DFT results

compound	symmetry	system	theory	remark	result
trigonal NiPtGeO₆	P3̄1c	at T = 300 K	r²SCAN+U	metallic, and in good metals electrons carry most of the heat; the lattice part leaves out scattering by electrons, so may be too high	phonon thermal conductivity 13 W/mK; isotopically pure lattice thermal conductivity 13 W/mK; κL at 100 nm grain size 7.1 W/mK; phononic thermal diffusivity 4.2 mm²/s; ρc_v 2.97 MJ/(m³ K); anharmonic phonon line width in % of frequency (heat-capacity-weighted average) 1.1
orthorhombic GaNbO₄	Pnc2	at T = 600 K	r2SCAN	-	lattice thermal conductivity κL in the a direction 3.5 W/mK; lattice thermal conductivity κl in the b direction 3.2 W/mK; κL along c 2.2 W/mK
monoclinic Y₂MgMnO₆	P2₁/c	at T = 600 K	r²SCAN+U	-	lattice thermal conductivity κL in the a direction 3.6 W/mK; lattice thermal conductivity κl in the b direction 3.5 W/mK; κL along c 3.6 W/mK
monoclinic MgMnGe₂O₆	C2/c	at T = 600 K	r²SCAN+U	-	lattice thermal conductivity κL in the a direction 3.6 W/mK; lattice thermal conductivity κl in the b direction 3.5 W/mK; κL along c 5.0 W/mK
monoclinic Ba₂Gd(BO₃)₂Cl	P2₁/m	at T = 300 K	r2SCAN	-	lattice thermal conductivity κL in the a direction 1.3 W/mK; lattice thermal conductivity κl in the b direction 1.3 W/mK; κL along c 1.0 W/mK
monoclinic CuScS₂	C2/m	at T = 300 K	r2SCAN	-	phonon thermal conductivity 3.3 W/mK; isotopically pure lattice thermal conductivity 3.3 W/mK; κL at 100 nm grain size 2.1 W/mK; phononic thermal diffusivity 1.6 mm²/s; ρc_v 2.07 MJ/(m³ K); anharmonic phonon line width in % of frequency (heat-capacity-weighted average) 3.3
BaGa2O4	P63	at 300 K	r2SCAN	-	phonon thermal conductivity 1.2 W/mK; isotopically pure lattice thermal conductivity 1.2 W/mK; κL at 100 nm grain size 1.1 W/mK; phononic thermal diffusivity 0.57 mm²/s; ρc_v 2.07 MJ/(m³ K); anharmonic phonon line width in % of frequency (heat-capacity-weighted average) 4.3
tetragonal MoO(PO₄)	P4/n	at T = 600 K	r²SCAN+U+rVV10	-	lattice thermal conductivity κL in the a direction 6.4 W/mK; lattice thermal conductivity κl in the b direction 6.4 W/mK; κL along c 3.0 W/mK
rhombohedral Ba₃YScS₆	R3̄c	at T = 600 K	r²SCAN+rVV10	-	phonon thermal conductivity 1.2 W/mK; isotopically pure lattice thermal conductivity 1.2 W/mK; κL at 100 nm grain size 1.0 W/mK; phononic thermal diffusivity 0.80 mm²/s; ρc_v 1.54 MJ/(m³ K); anharmonic phonon line width in % of frequency (heat-capacity-weighted average) 4.5
rhombohedral MgFe₂SnO₆	R3	at T = 300 K	r²SCAN+U	-	phonon thermal conductivity 10 W/mK; isotopically pure lattice thermal conductivity 10 W/mK; κL at 100 nm grain size 5.7 W/mK; phononic thermal diffusivity 3.5 mm²/s; ρc_v 2.93 MJ/(m³ K); anharmonic phonon line width in % of frequency (heat-capacity-weighted average) 1.5
triclinic MgGaAlTe₂Se₂	P1	at T = 600 K	r²SCAN+rVV10	-	phonon thermal conductivity 2.8 W/mK; isotopically pure lattice thermal conductivity 2.8 W/mK; κL at 100 nm grain size 1.9 W/mK; phononic thermal diffusivity 2.0 mm²/s; ρc_v 1.42 MJ/(m³ K); anharmonic phonon line width in % of frequency (heat-capacity-weighted average) 2.2
rhombohedral ZnNi₃O₇	R3̄	at T = 600 K	r²SCAN+U	-	phonon thermal conductivity 13 W/mK; isotopically pure lattice thermal conductivity 14 W/mK; κL at 100 nm grain size 8.2 W/mK; phononic thermal diffusivity 3.6 mm²/s; ρc_v 3.71 MJ/(m³ K); anharmonic phonon line width in % of frequency (heat-capacity-weighted average) 1.2
hexagonal La₃CoGaS₇	P6₃	at T = 300 K	r2SCAN	-	phonon thermal conductivity 1.4 W/mK; isotopically pure lattice thermal conductivity 1.4 W/mK; κL at 100 nm grain size 1.0 W/mK; phononic thermal diffusivity 0.83 mm²/s; ρc_v 1.68 MJ/(m³ K); anharmonic phonon line width in % of frequency (heat-capacity-weighted average) 3.7
MnFeSiO4	Pnma	at 300 K	r²SCAN+U	-	lattice thermal conductivity κL in the a direction 2.3 W/mK; lattice thermal conductivity κl in the b direction 4.8 W/mK; κL along c 4.4 W/mK
tetragonal CoGaAlO₄	P4₁	at T = 600 K	r²SCAN+U	-	phonon thermal conductivity 12 W/mK; isotopically pure lattice thermal conductivity 12 W/mK; κL at 100 nm grain size 6.2 W/mK; phononic thermal diffusivity 3.0 mm²/s; ρc_v 3.85 MJ/(m³ K); anharmonic phonon line width in % of frequency (heat-capacity-weighted average) 2.1
monoclinic RuSbO₄	P2₁/c	at T = 600 K	r2SCAN	-	lattice thermal conductivity κL in the a direction 17 W/mK; lattice thermal conductivity κl in the b direction 15 W/mK; κL along c 18 W/mK